Calculated properties

Mo (space group Im-3m), large monolayer island on the (211) surface, unreconstructed, Wulff shape at 0 K from the step along [-111], the step along [01-1] (that of faces tilted towards (111)) and the step along [0-11] (that of faces tilted towards (100)) by PBEsol (remark: the same calculation in r2SCAN+rVV10 missed its lab check; not converged with the slab's thickness or the k-mesh) => ratio of the island's greatest width to its least 1.65, share of the island's perimeter (taken by the step along [-111]) 57 %, share of the island's perimeter (taken by the step along [01-1] (that of faces tilted towards (111))) 22 %, share of the island's perimeter (taken by the step along [0-11] (that of faces tilted towards (100))) 22 %
gaseous Ga(OMe)3, name: trimethoxogallium by binary-encounter-Bethe (BEB) theory on Hartree-Fock orbitals with an ωB97M-V threshold (remark: not checked against measurements) => electron-impact ionization rate coefficient (Maxwellian electrons, kT = 2 eV) 2.3e-16 m³/s, electron-impact ionization rate coefficient (Maxwellian electrons, kT = 3 eV) 2.1e-15 m³/s, electron-impact ionization rate coefficient (Maxwellian electrons, kT = 5 eV) 1.5e-14 m³/s, electron-impact ionization rate coefficient (Maxwellian electrons, kT = 10 eV) 9e-14 m³/s
amorphous SiO2 with 4.1 OH per nm², reaction WF6 → WF5* + F* at a full inhibitor layer of acetic acid (bound by AcOH + OH* → C2H3O2* + H2O; 3.4 per nm²), 1.45 nm² cell, gas at 10 Pa by transition-state theory on rev-vdW-DF2//r2SCAN+rVV10 (remark: not checked against measurements; one patch of a glass that a learned potential made; the slab has a lower form; with estimated vibrations) => log10 of the rate constant of the reaction from the adsorbed state in s⁻¹ (400 °C) 2.1
clean tungsten (110) surface, reaction Mo(CO)6 → Mo(CO)5* + CO* at a full inhibitor layer of octylphosphonic acid (bound by OctPO3H2 → PC8H18O3* + ½ H2; 5.4 per nm²), supercell area 1.48 nm², p$_{gas}$ = 10 Pa by transition-state theory on optB88-vdW//r2SCAN+rVV10 (remark: not checked against measurements; from a constrained structure, not a true saddle; the final products' energy is unknown; the inhibitors move aside, over an unknown barrier; with estimated vibrations) => log10 of the net rate per site in s⁻¹, ignoring competing reactions (150 °C) -108.4, log10 of the net rate per site in s⁻¹, ignoring competing reactions (250 °C) -88.2, log10 of the net rate per site in s⁻¹, ignoring competing reactions (350 °C) -74.4
zinc-blende BP (space group F$\bar{4}$3m), O-on-P substitution (O$_{\mathrm{P}}$), charge-neutral, 1 unpaired spin by PBEsol (partly with r2SCAN force constants) + T-matrix and Boltzmann transport (remark: the same calculation in r2SCAN missed its lab check; leaves out scattering by the defect's spin or reorientation; from a small supercell, whose images affect the defect strongly) => lattice thermal conductivity at 300 K (1e17 defects/cm³) 495 W/(m K), lattice thermal conductivity at 300 K (1e18 defects/cm³) 487 W/(m K), lattice thermal conductivity at 300 K (1e19 defects/cm³) 426 W/(m K), lattice thermal conductivity at 300 K (1e20 defects/cm³) 238 W/(m K), lattice thermal conductivity at 300 K (1e21 defects/cm³) 83.2 W/(m K)
OH-terminated amorphous InGaZnO$_{4}$ (6.9 OH nm⁻²), In atom (in C2H7InNO; bonded to O and N, and to 2 O of the surface) of the adsorbed product of the step O-In(NMe2)2* + H2O → O-In(NMe2)(OH)* + HNMe2 (earlier: In(NMe2)3 monomer binds at O-H and loses NMe2 as HNMe2), surface coverage 0.86 nm⁻² by HSE06 ΔSCF on r2SCAN+rVV10 geometries (remark: its lab check passed, but had no case like this; one small patch, and a learned potential made the glass; the surface is metastable, as it has a lower form; the product may have lower forms) => core-level In 3d5/2 binding-energy shift (relative to the substrate's own line) 0.97 eV
Sc at the symmetric tilt GB in hcp Ru with boundary plane (10$\bar{1}$1) and tilt axis [1$\bar{2}$10], segregant areal density 1.52 nm^-2 by r2SCAN (remark: this method missed its lab check) => segregation energy from its most stable site in bulk Ru (negative if bound) (most stable site) -0.47 eV
O vacancy occupied by a single H atom in amorphous In-Ga-Zn-O (In:Ga:Zn = 2:1:2) by HSE06 (remark: a learned potential made the glass; not checked against measurements; the RPA puts such levels lower in energy; leaves out sites that trap nothing; some of its traps are shallow in r2SCAN, and may ionise in a larger cell) => standard deviation over sites of the transition level (+1/-1) 0.18 eV, standard deviation over sites of the transition level (+1/-1, after any downhill hop at each charge) 0.24 eV
cubic AlRu (space group Pm$\bar{3}$m), freestanding 0.45-nm-thick (100)-oriented thin film, thickness 3 atomic layers, two Al-terminated surfaces, T = 300 K, I ∥ [010] by PBEsol on rescaled r2SCAN geometries (remark: not checked against measurements) => ballistic conductance per width (Fermi level shifted by -0.2 eV) 2.75 G₀/nm, ballistic conductance per width (Fermi level shifted by -0.1 eV) 3.16 G₀/nm, ballistic conductance per width (Fermi level shifted by +0.1 eV) 4.15 G₀/nm, ballistic conductance per width (Fermi level shifted by +0.2 eV) 5.02 G₀/nm
Ti at the coincidence interface of Cu(111) with N-terminated TiN(111), one solute atom per 0.66 nm², matched at 4:3 surface cells, rotated by 30°, TiN strained by -2.4% and -2.4% by RPBE (remark: not checked against measurements; an idealized interface, with no sites tried inside the TiN; the two sides sheared, so it depends on the coverage) => segregation energy from a substitutional site in bulk Cu (negative if bound) (most stable site) -2.73 eV
Si–O scission (cluster: Si(CH$_{3}$)(OH)$_{2}$-OSiH$_{3}$, model for: low-k SiCOH, etchant: aq. HF with H$_{3}$O⁺), with 3 extra water molecules treated explicitly, 1 mol L⁻¹ preassembled etchant, via an associative pathway by ωB97M-V/C-PCM//B3LYP-D4 (remark: this method missed its lab check; the change with temperature is unreliable) => log10 of the Eyring rate per bond in s⁻¹ (80 °C, 1 mol/L of preassociated etchant) 2.3
1,3-dimethylimidazol-2-ylidene adsorbed on amorphous Al2O3 with 7.2 OH per nm², undissociated, 0.90 molecules/nm² by r2SCAN+rVV10 (remark: not checked against measurements; one small patch, and a learned potential made the glass; the surface is metastable, as it has a lower form) => adsorption energy (negative if bound) -1.90 eV
bare Cu(111), reaction Hf(NMe2)4 → C8H23HfN4* + H* (by C-H scission; Hf(NMe2)4 = tetrakis(dimethylamido)hafnium) at a full inhibitor layer of thiophene (bound by thiophene → C4H3S* + ½ H2; 4.7 per nm²), 1.48 nm² cell, gas at 10 Pa by transition-state theory on r2SCAN+rVV10 (remark: not checked against measurements; a product has no bond to the surface, and might desorb; an unconfirmed saddle; assumes that the H is carried off; the inhibitors move aside, over an unknown barrier; with estimated vibrations) => log10 of the net rate per site in s⁻¹, ignoring competing reactions (150 °C) -21.3, log10 of the net rate per site in s⁻¹, ignoring competing reactions (250 °C) -18.3, log10 of the net rate per site in s⁻¹, ignoring competing reactions (350 °C) -16.2
aqueous oxidation of the Ge-Ge bond of GeH2(GeH3)-GeH3 (a cluster model of germanium) by H2O2 with HF, extra explicit H2O: 3, etchant: 1 M and preassociated, oxidation: single-step by ωB97M-V/C-PCM//B3LYP-D4 (remark: this method missed its lab check) => Gibbs energy of the reactant complex relative to the separated reactants (25 °C) 38.7 kJ/mol, Gibbs energy of the product complex relative to the separated reactants (25 °C) -320.9 kJ/mol
glassy Ga$_{2}$O$_{3}$, Ga atom (bonded to 4 O; 3.45 Å from the defect) at an O vacancy holding one H (charge -1; as H on metal; the missing O was bonded to 3 Ga; nearest metals Ga at 1.5 Å, Ga at 1.7 Å, Ga at 2.2 Å, Ga at 2.9 Å and Ga at 3.4 Å) by r2SCAN (remark: not checked against measurements; a learned potential made the glass; metals trap two of the electrons, and in HSE06 such forms are almost never as stable as charge +1; includes a lasting rearrangement of the glass; without the cell's charged background, about 0.2 eV higher per unit of positive charge; with the core hole its sign may differ) => initial-state Ga 1s binding-energy shift (relative to its element's mean in the defect-free film) -0.22 eV, initial-state Ga 1s binding-energy shift (relative to the same atom without the defect) -0.35 eV
amorphous HfO$_{2}$ surface with an OH density of 6.7 nm⁻², trichloro(cyclopentadienyl)hafnium adsorbed on a full inhibitor layer of (dimethylamino)trimethylsilane (bound by SiMe3(NMe2) + H* → SiC3H9* + C2H7N; 2.5 per nm²), simulation cell cross-section 1.19 nm² by transition-state theory on r2SCAN+rVV10 (remark: not checked against measurements; one patch of a glass that a learned potential made; with estimated vibrations) => Arrhenius activation energy of molecular desorption (250 °C) 0.64 eV, log10 of the prefactor of molecular desorption in s⁻¹ (250 °C) 17.8, log10 of the rate constant of molecular desorption in s⁻¹ (150 °C) 10.1, log10 of the rate constant of molecular desorption in s⁻¹ (250 °C) 11.6, log10 of the rate constant of molecular desorption in s⁻¹ (350 °C) 12.5
conversion of singlet octahedral [Hf(OH)$_{5}$(H$_{2}$O)]⁻ to singlet trigonal bipyramidal [Hf(OH)$_{5}$]⁻ in aqueous solution, water in the balanced reaction taken as liquid by ωB97M-V/SMD//B3LYP-D4 with no outer waters (remark: not checked against measurements) => standard Gibbs energy change at 25 °C 6.6 kJ/mol
zinc-blende GaAs (space group F-43m), Er on Ga's site, neutral, 1e20 defects/cm³ by r2SCAN + T-matrix and Boltzmann transport (remark: this method missed its lab check) => mean phonon-defect scattering rate (0.5 THz) 0.16 ns⁻¹, mean phonon-defect scattering rate (1 THz) 6.2 ns⁻¹, mean phonon-defect scattering rate (1.5 THz) 190 ns⁻¹, mean phonon-defect scattering rate (2 THz) 96 ns⁻¹, mean phonon-defect scattering rate (3 THz) 52 ns⁻¹, mean phonon-defect scattering rate (4 THz) 6.5 ns⁻¹
polar o-Hf$_{0.5}$Zr$_{0.5}$O$_{2}$ with 6.25% of the cations replaced by Al and 1.56% of the O sites left vacant as compensation, zero external stress, random alloy modelled by one Hf$_{15}$Zr$_{15}$Al$_{2}$O$_{63}$ SQS by LDA (remark: not checked against measurements) => Hill bulk modulus 215 GPa, Hill shear modulus 93 GPa
gaseous BBr2(SH)⁺, doublet, cation of: dibromo(sulfanyl)borane by ωB97X-D3(BJ) => Hirshfeld charge on the B atom 0.14 e, least positive Hirshfeld charge on one Br atom 0.16 e, most positive Hirshfeld charge on one Br atom 0.22 e, Hirshfeld charge on the sulfanyl ligand 0.48 e, Hirshfeld spin population on the B atom 0.02, lowest Hirshfeld spin population on one Br atom 0.00
the gas-phase dissociative electron attachment e⁻ + AlH(CF3) → AlH + CF3⁻ by ωB97M-V//ωB97X-D3(BJ) (remark: not checked against measurements) => thermochemical threshold energy at 0 K -0.03 eV
ferroelectric Pca21-phase Hf$_{0.25}$Zr$_{0.75}$O$_{2}$ with uncompensated V_O (1.56% of O sites), σ = 0, Zr$_{24}$Hf$_{8}$O$_{63}$ SQS (one configuration), monodomain, direction 1 = longest axis, direction 3 = +P defined from the fluorite structure by r2SCAN+rVV10 => clamped-ion piezoelectric constant e33 0.65 C/m², internal-strain part of the piezoelectric constant e33 -2.44 C/m², clamped-ion elastic constant C33 421 GPa
SiH$_{2}$Cl/Rh(211) by rev-vdW-DF2 (remark: a bond is so stretched that an adsorbate may be little more than its pieces; some starts fell apart, so it may be short-lived) => net Bader charge on the adsorbate 0.43 e, work function change on adsorption (one adsorbate per 1.07 nm²) -0.02 eV, highest harmonic wavenumber of the adsorbate 2131 cm-1
interstitial oxygen just below the aluminum-terminated (110) surface of Al$_{3}$Ta, 1.4 O nm⁻², minimum-energy subsurface site no deeper than 2.15 Å by RPBE on rescaled rev-vdW-DF2 geometries (remark: the same calculation in rev-vdW-DF2 missed its lab check on pure metals) => absorption energy (O taken from gaseous H2O minus H2, negative if exothermic) 0.93 eV, energy relative to O on the surface 2.14 eV
appearance of Br⁺ from gaseous InBr$_{3}$(C$_{2}$H$_{4}$) under electron impact (co-products: InBr$_{2}$(C$_{2}$H$_{4}$) + 2 e⁻) by ωB97M-V//ωB97X-D3(BJ) (remark: not checked against measurements) => thermochemical threshold energy at 0 K 14.99 eV
O vacancy close to the o-Hf$_{0.5}$Zr$_{0.5}$O$_{2}$(100)/a-SiO$_{2}$ heterointerface, 1.8 Å into the amorphous SiO2 from interface 1, total charge 0, reaction: Si-Si + H2 → Si-H + H-Si by r2SCAN + transition-state theory with a kT/h prefactor (remark: one path at one site in one model; not checked against measurements) => log10 of the zero-point-corrected forward rate per second (at 125 °C) -16.9, log10 of the zero-point-corrected forward rate per second (at 400 °C) -4.5
dimer-reconstructed Si(100)-(2×1) surface with each dimer atom capped by one Cl, etch step (*Si)SiCl3 + Cl(g) → *Si• + SiCl4(g) (Cl• breaking the last Si-Si back bond; once the site has reacted with 2 Cl2; Ge in place of one of the site's Si neighbours), 1.18 nm^2 surface supercell by transition-state theory on r2SCAN+rVV10 (remark: this method missed its lab check on barriers; a lower path may exist; includes the strain of a crowded layer; semilocal DFT tends to lower or remove radicals' barriers; without the halogen atom's spin-orbit coupling) => log10 of the rate of crossing the barrier in s⁻¹ (from the gas at 1 Torr, per free site, 25 °C) 2.8, log10 of the rate of crossing the barrier in s⁻¹ (from the gas at 1 Torr, per free site, 250 °C) 3.5, log10 of the rate of crossing the barrier in s⁻¹ (from the gas at 1 Torr, per free site, 600 °C) 3.9
wurtzite GaN (space group P63mc), Al on Ga's site next to a vacancy of Ga, charge -2, spin 1/2, about C1 symmetry, nucleus: Ga with 4 N at 1.92 to 1.97 Å, 1.92 Å from the atom with the most spin by HSE06 => quadrupole coupling eQVzz/h of ⁶⁹Ga 14.2 MHz, field-gradient asymmetry η 0.25, net spin on the atom (in its Voronoi cell) -0.005 electrons, net s spin on the atom (in its PAW sphere) -0.006 electrons, net p spin on the atom (in its PAW sphere) -0.011 electrons, net d spin on the atom (in its PAW sphere) 0.009 electrons
the gas-phase dissociation ZrCl3(O2CH) → ZrCl3 + O2CH by B2GP-PLYP-D3(BJ)//ωB97X-D3(BJ) (remark: not checked against measurements) => bond dissociation energy at 0 K 5.48 eV
amorphous Ga-Zn oxide (Ga:Zn = 1:1), O atom (bonded to 3 Ga at 1.80 to 1.88 Å), defect-free, quenched sample 2 by r2SCAN with semicore states (remark: such values missed their lab check; a learned potential made the glass) => quadrupole coupling C_Q of ¹⁷O 4.60 MHz
gas-phase reaction Mo(O)HBr2 → MoOBr + HBr by ωB97M-V//PBE0-D3(BJ) (remark: not checked against measurements) => reaction enthalpy at 298 K 245.8 kJ/mol, Gibbs energy of reaction at 298 K and 1 bar 202 kJ/mol, Gibbs energy of reaction at 500 K and 1 bar 171 kJ/mol, Gibbs energy of reaction at 700 K and 1 bar 141 kJ/mol
TiN(100) (clean surface), reaction Mo(C6H6)2 → C12H11Mo* + H* (by C-H scission, on the surface's metal atoms) at a full inhibitor layer of bis(dimethylamino)dimethylsilane (bound by SiMe2(NMe2)2 → SiC4H12N* + C2H6N*; 1.1 per nm²), supercell area 1.78 nm², p$_{gas}$ = 10 Pa by transition-state theory on optB88-vdW//r2SCAN+rVV10 (remark: not checked against measurements; a structure isn't fully relaxed; assumes that the H is carried off; from a constrained structure, not a true saddle; its electronic state is in doubt; with estimated vibrations) => log10 of the net rate per site in s⁻¹, ignoring competing reactions (150 °C) -13.3, log10 of the net rate per site in s⁻¹, ignoring competing reactions (250 °C) -10.8, log10 of the net rate per site in s⁻¹, ignoring competing reactions (350 °C) -9.0